First-principles data

With r2SCAN+rVV10, we obtain for the reaction O-H* + O-GaMe2* → (O)2GaMe* + CH4 (later ligand exchange; following O-H* + GaMe3 → O-GaMe2* + CH4; the grafted Ga is bonded to one O and one OH of the surface) on bixbyite In2O3(111) with a bridging hydroxyl coverage of 3.4 OH/nm² (1.78 nm² surface cell) (remark: not checked against measurements; may be largely strain) a reaction energy (to the separated products) of 1.13 eV, a reaction energy (to the adsorbed products, before desorption) of 0.90 eV and a desorption energy of the gaseous product of 0.23 eV.
Calculations on Ge on Cu's site at the 1/2⟨110⟩ 60° dislocation in Cu [Fm-3m] (Burgers vector 1/2⟨110⟩, line along ⟨110⟩, glide plane (111), one defect per 7.6 Å of line) with RPBE on PBEsol geometries (remark: the same calculation in r2SCAN missed its lab check) yield a binding energy to the dislocation (positive if they attract) of 0.10 eV.
Calculations on an In atom (bonded to 5 O; to 6 O without the defect; 2.32 Å from the defect) at an O vacancy (charge 0; the missing O was bonded to 3 In and 1 Ga; nearest metals Ga at 1.8 Å, In at 2.0 Å, In at 2.3 Å, In at 2.6 Å and Ga at 3.6 Å) in InGaZnO4 (amorphous) with r2SCAN meta-GGA (remark: not checked against measurements; a learned potential made the glass; it may ionize in a larger cell; with the core hole its sign may differ) yield an initial-state In 1s binding-energy shift (relative to its element's mean in the defect-free film) of 0.29 eV and an initial-state In 1s binding-energy shift (relative to the same atom without the defect) of 0.26 eV.
With r2SCAN on r2SCAN+rVV10 geometries, we obtain for an isolated slab with 5 metal-atom layers built from bulk P42/nmc HfO2 in the (101) orientation (hkl for a 3.6 × 3.6 × 5.2 Å cell, 4 O_ads (peroxo) per 45 Å² cell per side) (remark: not checked against measurements) an energy of the crystal that it was cut from relative to the bulk monoclinic (P21/c) phase of 147.5 meV per cation.